First-principles data

| Crystal | Symmetry | Functional | Remark | Highest phonon wavenumber at q = 0 (without LO–TO splitting) [1/cm] |
|---|---|---|---|---|
| SrCaV₂O₇ | C2, monoclinic | PBEsol | without LO-TO splitting | 908 |
| Ni₁₂InSi₃ | P4/mmm, tetragonal | SevenNet-0 (machine-learned potential) | without LO-TO splitting | 287 |
| CdRuNi₂C | P4/mmm, tetragonal | MACE-MPA-0 (machine-learned potential) | without LO-TO splitting | 427 |
| Cu₂NiAl₃ | P4/mmm, tetragonal | optPBE-vdW | without LO-TO splitting | 348 |
| Ca8Rh | Fm-3m | PBEsol | without LO-TO splitting | 217 |
| ScPd₂Co | P4/mmm, tetragonal | PBEsol | without LO-TO splitting | 251 |
| LiCuHgSiS₄ | I4̄, tetragonal | PET-OMat-S+D3(BJ) (machine-learned potential) | without LO-TO splitting | 521 |
| NbNi₄Al | F4̄3m, cubic | PET-OMat-S (machine-learned potential) | without LO-TO splitting | 417 |